First-principles data

1. Bi1 P1 Si1 in Pc: r2SCAN+rVV10 wavelength (dip in reflectance) 660 nm, reflectance (dip in reflectance) 29 %
2. Eu1 Na1 Tl2 in Fm-3m: r²SCAN wavelength (dip in reflectance) 410 nm, reflectance (dip in reflectance) 52 %
3. SrNbTeO6 in P-31c: r²SCAN wavelength (dip in reflectance) 480 nm, reflectance (dip in reflectance) 5 %
4. Mg8RhAg2 in C2/m: r²SCAN wavelength (dip in reflectance) 650 nm, reflectance (dip in reflectance) 64 %